crystal; symmetry; case; functional; ω at 50% κph accumulation (100 nm grains) [cm^-1]; ω at 90% κph accumulation (100 nm grains) [cm^-1]
Ca3SnSe4; P4/mmm; 300 K; r2SCAN+rVV10; 93; 141